First-principles data

r2SCAN gives V₂GaS₄ (#227) (remark: not the ground state) a heat of formation of -1.13 eV atom⁻¹.

PBEsol gives ZrTi₂Mo (#123) a heat of formation of -0.04 eV atom⁻¹.

SevenNet-0+D3(BJ) (machine-learned potential) gives Cd₄ZnHgTe₆ (#1) a heat of formation of -0.32 eV atom⁻¹.

LDA predicts that Fe₂Pt₃Ni₂ (#8) (remark: doubtful: it includes the strain energy of another functional's geometry) has a heat of formation of -0.04 eV atom⁻¹.

RPA@r²SCAN predicts that RhIn₂ (#225) has a heat of formation of -0.34 eV atom⁻¹.

r2SCAN predicts that Mo₂SnB (#160) has a heat of formation of -0.09 eV atom⁻¹.

HSE06 predicts that Ni₂W₂Si₃Ge (#99) has a heat of formation of 0.04 eV atom⁻¹.

PBEsol predicts that CoCuAl (#107) has a heat of formation of -0.22 eV atom⁻¹.

LDA gives C₂₄H₁₄N₂O₂S₂ (#14) a heat of formation of -0.08 eV atom⁻¹.

PBEsol predicts that Th2FeSnN2As2 (P-4m2) has a heat of formation of -0.96 eV atom⁻¹.

LDA gives Sc3CoPb3Ge2 (P-62m) (remark: doubtful: it includes the strain energy of another functional's geometry) a heat of formation of -0.29 eV atom⁻¹.

PBEsol predicts that Au₈Ba₂Bi₃Sb (#6) has a heat of formation of -0.29 eV atom⁻¹.

PET-OMat-S (machine-learned potential) predicts that Ir₂Rh₄Al₃Ga₃ (#47) has a heat of formation of -0.80 eV atom⁻¹.

MACE-MPA-0 (machine-learned potential) gives CaMg2Hf9C3 (P-3m1) a heat of formation of -0.22 eV atom⁻¹.

PBEsol predicts that Cs₂UO₄ (#65) has a heat of formation of -2.63 eV atom⁻¹. Experimentally, Cs2UO4 (I4/mmm) has a formation enthalpy of -1928 kJ/mol (single crystal, 298.15 K, weighted average of three determinations, solution calorimetry).

MACE-MPA-0 (machine-learned potential) gives YBi (#221) a heat of formation of -0.64 eV atom⁻¹. When YBi (NaCl type, Fm-3m) is measured, the formation enthalpy is -44 kcal/mol.

HSE06 predicts that Sc₄BiSe₃ (#47) (remark: doubtful: it includes the strain energy of another functional's geometry) has a heat of formation of -1.48 eV atom⁻¹.

AM05 predicts that Ti₄C₃O (#65) (remark: doubtful: it includes the strain energy of another functional's geometry) has a heat of formation of -1.46 eV atom⁻¹.

HSE06 predicts that Sr₄In₂Zn₆Sn₃Ge₅ (#42) has a heat of formation of -0.34 eV atom⁻¹.

LDA gives CH₂As₄ (#1) (remark: doubtful: it includes the strain energy of another functional's geometry) a heat of formation of 0.37 eV atom⁻¹.

LDA gives Li3LaAs2 (P-3m1) a heat of formation of -1.07 eV atom⁻¹.

rVV10 gives C₁₂H₁₆Cl₂AgN₄O₂ (#2) (remark: doubtful: a missing or small moment may come from starting with too little spin, or none) a heat of formation of -0.23 eV atom⁻¹.

MACE-MPA-0 (machine-learned potential) predicts that K₂Al₂Se₃S (#6) has a heat of formation of -1.17 eV atom⁻¹.

MACE-MPA-0 (machine-learned potential) gives φ-AgIn₂ a heat of formation of -0.04 eV atom⁻¹.

HSE06 predicts that AgCuSn (#139) (remark: doubtful: it includes the strain energy of another functional's geometry) has a heat of formation of 0.04 eV atom⁻¹.

PET-OMat-S (machine-learned potential) predicts that Pb₄Zn₂Se₅Te (#164) has a heat of formation of -0.45 eV atom⁻¹.

PET-OMat-S (machine-learned potential) predicts that HfWN (P4/nmm) has a heat of formation of -1.13 eV atom⁻¹.

HSE06+D3(BJ) gives MoReS2Te2 (Cm) (remark: doubtful: it includes the strain energy of another functional's geometry) a heat of formation of -0.45 eV atom⁻¹.

PET-MAD-S 1.6 (machine-learned potential) gives Sr₄In₂Hg₆Sn₃Ge₅ (#42) a heat of formation of -0.27 eV atom⁻¹.

r2SCAN gives Cd₂Pb₂SeTe₃ (#38) a heat of formation of -0.42 eV atom⁻¹.

OFR2 predicts that Ta₂Ni₃ (#129) (remark: doubtful: it includes the strain energy of another functional's geometry) has a heat of formation of -0.30 eV atom⁻¹.

PET-OMat-S (machine-learned potential) predicts that SrPd₂B₂ (#70) has a heat of formation of -0.22 eV atom⁻¹.